formula	symmetry	system	theory	remark	result
alpha-Al2O3	R-3c	interstitial Ni, charge -1, spin 1/2, about C1 symmetry	PBEsol on HSE06 geometries	this charge is never the stable one	net unpaired spin on all aluminum atoms combined 0.28 electrons; net unpaired spin on all nickel atoms combined 0.20 electrons; net unpaired spin on all oxygen atoms combined 0.52 electrons
wurtzite AlN	P63mc	Ca on Al's site next to Ge on Al's site, charge -1, spin 1/2, about C1 symmetry	r2SCAN on HSE06 geometries	this charge is never the stable one	net unpaired spin on all aluminum atoms combined 0.17 electrons; net unpaired spin on all calcium atoms combined 0.00 electrons; net unpaired spin on all germanium atoms combined 0.28 electrons; net unpaired spin on all nitrogen atoms combined 0.54 electrons